{"compound": "Pb4S2TeSe", "system": "freestanding sheet", "method": "DFT (PBEsol)", "remark": "doubtful", "E_vac − E_VBM [eV]": 4.25}
{"compound": "Ca5Zn3", "space_group": "Fmmm", "system": "Ga substituting for Zn (site 2 of 3), 1 in 12", "method": "HSE06 hybrid DFT", "average DOS within approximately ±0.4 eV of the Fermi level [states/eV per atom]": 0.674}
{"compound": "HfZrTi2N4", "space_group": "P4/mmm", "system": "Ge atom occupying a Ti lattice site (Ge_Ti), on 1 of 8 sublattice sites", "method": "DFT (PBEsol)", "average DOS within approximately ±0.4 eV of the Fermi level [states/eV per atom]": 0.391}
{"compound": "SrPdP(11-20) surface", "space_group": "P63/mmc", "system": "6.1 Å thick", "method": "PET-MAD-S 1.6 (machine-learned potential)", "specific surface energy [J/m2]": 1.10}